DFT results

Compound	Space group	System	Theory	Remark	Result	observed
F6K2RuTi	Fm-3m	-	PBEsol+DMFT	-	calculated energy band gap 2.26 eV	-
kotulskite (PdTe)	P63/mmc	+2.4% biaxial strain in the (10-10) plane, other dimensions held	DFT-r2SCAN	without LO-TO splitting	highest optical phonon frequency at Γ 142 cm-1	-
S5SeY4	P-1	-	DFT-PBEsol	-	average ε∞ 6.704; directionally averaged long-wavelength refractive index 2.589	-
alpha-boron	R-3m	at 2.5 GPa	DFT-PBEsol	-	elastic modulus C33 626.8 GPa; elastic modulus C44 207.5 GPa; ν_VRH 0.149; aggregate compressional wave velocity VP 14.13 km/s; transverse sound velocity vt of the polycrystalline aggregate 9.070 km/s; Debye temperature (elastic) 1545 K	B (phase not stated) at ambient pressure: Poisson's ratio 0.089, longitudinal speed of sound 14.2 km/s (ceramic, ultrasonic velocity), transverse speed of sound 9 km/s, Debye temperature 1220 K (calorimetric, fit at T near theta/2)